First-principles data

A surface O atom (bonded to 2 H and La; donating 2 H bonds to O; 0.5 Å above the adsorbate-free surface's top heavy atom) beside reacted acetylacetone (enol) (split into C5H7O2 (on La) and H (on O)) on hydroxylated hexagonal La2O3(0001) (10.0 OH/nm²) (adsorbed at an areal density of 0.83/nm²) was studied in r2SCAN+rVV10 (remark: one of several forms of this termination; the surface is metastable, as it has a lower form; other products may be lower), where its shortest O–H bond equals 0.97 Å, its longest O–H bond length equals 1.00 Å, its r(O-La) equals 2.76 Å and its shortest H···O distance as hydrogen-bond donor equals 1.67 Å.